* CsSrI2Cl (Pm): PBE crystallographic density Dx 3.500 g/cm^3, mean nearest-neighbour distance 3.196 Å, a 6.555 Å, lattice parameter b 5.625 Å, c 6.561 Å, lattice parameter β (conventional cell) 90.61 degrees
* NbSbF (R3m): PBE cell volume per atom 21.0 Å³ per atom